Computed values

When Pb3CdS4 (space group C2/m) is calculated with DFT (r2SCAN), the lowest optical phonon at the zone centre (negative if imaginary) is 46.93 cm⁻¹. We ran DFT-PBEsol on Al4NP3 (space group Amm2) (pressurized to 12 GPa) and found that its lowest optical phonon at the zone centre (negative if imaginary) is 49.21 cm⁻¹. We ran PET-MAD-S 1.6 (machine-learned potential) on AlAsO4 (space group F-43m) and found that its lowest optical phonon at the zone centre (negative if imaginary) is -123.7 cm⁻¹. We ran PET-OMat-S (machine-learned potential) on ZrPd2Mg (space group Fm-3m) and found that its lowest optical phonon at the zone centre (negative if imaginary) is 75.07 cm⁻¹. We ran PET-OMAD-S (machine-learned potential) on KLiCdTe2 (space group I-4m2) and found that its lowest optical phonon at the zone centre (negative if imaginary) is 58.82 cm⁻¹, its mean lattice thermal conductivity at 300 K is 0.637 W/(m K), its lattice thermal conductivity across the c axis at 300 K is 0.737 W/(m K), its lattice thermal conductivity along the c axis at 300 K is 0.438 W/(m K) and its mean lattice thermal conductivity at 300 K with a single isotope of each element is 0.646 W/(m K). When PdCu4 (space group I4/m) is calculated with DFT (r2SCAN), the lowest optical phonon at the zone centre (negative if imaginary) is 144.3 cm⁻¹. We ran DFT-PBEsol on RbOsF6 (space group R-3m) and found that its lowest optical phonon at the zone centre (negative if imaginary) is -25.02 cm⁻¹. When Na2ZnSnCl6 (space group R3) (on the lattice of Na2CdSnCl6) is calculated with DFT (r2SCAN), the lowest optical phonon at the zone centre (negative if imaginary) is 29.70 cm⁻¹. When Ba2LaTaO6 (space group R-3) is calculated with MACE-MPA-0+D3(BJ) (machine-learned potential), the lowest optical phonon at the zone centre (negative if imaginary) is 27.75 cm⁻¹. When AgCu2AsTe4 (space group I-42m) is calculated with hybrid DFT (HSE06), the lowest optical phonon at the zone centre (negative if imaginary) is 31.67 cm⁻¹. When In3Ga3P4Sb2 (space group P3m1) (applied [11-20]–[1-100] shear of +4.5%) is calculated with DFT (r2SCAN), the lowest optical phonon at the zone centre (negative if imaginary) is 27.80 cm⁻¹. When BCl (space group P4_2/nmc) (pressurized to 0.5 GPa) is calculated with DFT (LDA), the lowest optical phonon at the zone centre (negative if imaginary) is -35.73 cm⁻¹.